Calculated properties

SevenNet-0 (machine-learned potential) run on RuCo6 (C2/m), (100) surface, 3.9 Å film finished: surface formation energy = 2.7 J/m²
DFT-LDA run on β-Ga2O3 (C2/m), (1 0 0) facet, 17.9 Å thick film finished: surface formation energy = 0.9 J/m²
PBE+rVV10L run on hexagonal GeO2, (0001) facet, 19.0 Å thick film (remark: doubtful: it includes the strain energy of another functional's geometry) finished: surface formation energy = 0.9 J/m²
SevenNet-0 (machine-learned potential) run on HfNiSi2 (Pmn2_1), (1 0 0) facet, 3.8 Å thick film finished: surface formation energy = 1.3 J/m²
revPBE run on LaSO (Cmce), (1 1 0) facet, 10.9 Å thick film (remark: doubtful: it includes the strain energy of another functional's geometry) finished: surface formation energy = 0.8 J/m²
GGA-PBEsol run on Co3Se4 (C2/m), (001) surface, 15.8 Å film finished: surface formation energy = 1.3 J/m²
PET-OMAD-S (machine-learned potential) run on Pb2Si (Imm2), (0 1 0) facet, 6.9 Å thick film (remark: doubtful: the cells may differ in a second way, such as a distortion that only some of them made, so their differences needn't come from the stated change) finished: surface formation energy = 0.2 J/m²
PET-OMat-S (machine-learned potential) run on TiPdSi (F-43m), (1 1 0) facet, 8.2 Å thick film finished: surface formation energy = 1.9 J/m²
GGA-PBE run on Cu2CdTiS4 (I-42m), (1 0 0) facet, 13.6 Å thick film (remark: doubtful: it includes the strain energy of another functional's geometry) finished: surface formation energy = 0.8 J/m²
MACE-MPA-0 (machine-learned potential) run on MgZnSSe (P3m1), (11-20) facet, 12.1 Å thick film finished: surface formation energy = 0.3 J/m²
GGA-PBEsol run on B2 RuAl (Pm-3m), (1 1 0) facet, 4.2 Å thick film finished: surface formation energy = 2.6 J/m²
PET-OMAD-S (machine-learned potential) run on ordered W0.5Mo0.5O2 (Cmmm), (0 1 0) facet, 10.5 Å thick film finished: surface formation energy = 1.5 J/m²